DFT results

Task: estimate the r2SCAN result for F12RuTl6 (space group P-1, #2).
Answer: mean Bader basin volume (Tl) 28.1 Å³, mean Bader basin volume (Ru) 10.8 Å³ and mean Bader basin volume (F) 15.5 Å³

Task: estimate the r2SCAN+U+rVV10 result for KSrMnI5 (space group C2/c).
Answer: mean Bader basin volume (K) 24.9 Å³, mean Bader basin volume (Sr) 20.6 Å³, mean Bader basin volume (Mn) 16.6 Å³ and mean Bader basin volume (I) 58.0 Å³

Task: estimate the r2SCAN result for Co4Ir2Rh3 (space group C2/m, #12).
Answer: mean Bader basin volume (Co) 10.6 Å³, mean Bader basin volume (Rh) 14.2 Å³ and mean Bader basin volume (Ir) 15.2 Å³

Task: estimate the r2SCAN result for BaF5Ga (space group P21, #4).
Answer: mean Bader basin volume (Ba) 23.9 Å³, mean Bader basin volume (Ga) 6.4 Å³ and mean Bader basin volume (F) 13.6 Å³

Task: estimate the r2SCAN+rVV10 result for La6AuAs5 (space group C2/m).
Answer: mean Bader basin volume (La) 23.3 Å³, mean Bader basin volume (Au) 35.7 Å³ and mean Bader basin volume (As) 35.5 Å³

Q: What does r2SCAN give for AgCuF6 (space group R-3)?
A: The mean Bader basin volume (Ag) is 12.2 Å³, the mean Bader basin volume (Cu) is 6.9 Å³ and the mean Bader basin volume (F) is 13.4 Å³.

Q: What does r2SCAN give for Al2CuLaPd (space group P4/nmm, #129)?
A: The mean Bader basin volume (La) is 22.2 Å³, the mean Bader basin volume (Pd) is 25.0 Å³, the mean Bader basin volume (Cu) is 24.6 Å³ and the mean Bader basin volume (Al) is 11.9 Å³.

Task: estimate the r2SCAN+rVV10 result for I8MgNa3Rb3 (space group R-3m, #166).
Answer: mean Bader basin volume (Rb) 29.7 Å³, mean Bader basin volume (Na) 10.4 Å³, mean Bader basin volume (Mg) 6.9 Å³ and mean Bader basin volume (I) 56.3 Å³